{"compound": "intermetallic AgGa2Al5", "space_group": "Fmmm", "method": "HSE", "DOS near E_F (about ±0.2 eV) [states/eV per atom]": 0.290}
{"compound": "Ba2SbO6", "space_group": "Fm-3m", "method": "DFT-LDA", "remark": "doubtful: it includes the strain energy of another functional's geometry", "enthalpy of formation [eV atom⁻¹]": -1.78}
{"compound": "LaPtGe2Sn", "space_group": "I4mm", "method": "GGA-PBEsol", "elastic stiffness coefficient c33 [GPa]": 137.9, "elastic stiffness coefficient c44 [GPa]": 23.46, "ν_VRH": 0.371, "polycrystalline P-wave velocity [km s⁻¹]": 3.842, "isotropic aggregate V_S [km s⁻¹]": 1.738, "θ_D from elastic constants [K]": 209.3}
{"compound": "intermetallic SrPtZn2", "space_group": "R3m", "method": "PET-OMat-S (machine-learned potential)", "enthalpy of formation [eV atom⁻¹]": -0.56}
{"compound": "yttrium rhodium hydride YRhH6", "space_group": "R-3m", "method": "GAM", "hole effective mass (harmonic mean over directions) [m_0]": 0.249}
{"compound": "niobium tungsten carbide NbWC", "space_group": "P3m1", "method": "optB88-vdW", "DOS near E_F (about ±0.2 eV) [states/eV per atom]": 0.370, "avg. Fermi velocity v_F [10⁵ m/s]": 6.215}
{"compound": "hexagonal gallium(III) sulfide", "system": "(0001) plane strained biaxially by +2%", "measured": "unstrained Ga2S3 (α): band gap 3.42 eV (77 K, transmission and reflectivity)", "method": "MGGAC", "calculated bandgap energy [eV]": 2.96}
{"compound": "AlBP2", "space_group": "P3m1", "method": "PET-OMAD-S (machine-learned potential)", "average lattice thermal conductivity at 300 K [W m⁻¹ K⁻¹]": 57.16, "κ_L perpendicular to c at 300 K [W m⁻¹ K⁻¹]": 60.58, "c-axis lattice thermal conductivity at 300 K [W m⁻¹ K⁻¹]": 50.31, "orientation-averaged phonon thermal conductivity at 300 K for isotopically pure material [W m⁻¹ K⁻¹]": 58.01}
{"compound": "Sr2CrO2Cl2", "space_group": "I4/mmm", "system": "on the lattice of Sr2CoO2Cl2", "method": "optB86b-vdW", "calculated bandgap energy [eV]": 0.39}
{"compound": "zinc hafnium oxide ZnHfO3", "space_group": "R3c", "method": "MACE-MPA-0+D3(BJ) (machine-learned potential)", "bulk elastic modulus [GPa]": 127}
{"compound": "PbC2Si5", "space_group": "Cm", "method": "r²SCAN", "DOS near E_F (about ±0.2 eV) [states/eV per atom]": 0.264}
{"compound": "NiAs-type niobium monosulfide", "system": "(10-10) plane strained biaxially by -3%", "method": "DFT-LDA", "remark": "without LO-TO splitting", "maximum zone-center phonon frequency (no LO-TO splitting) [1/cm]": 426}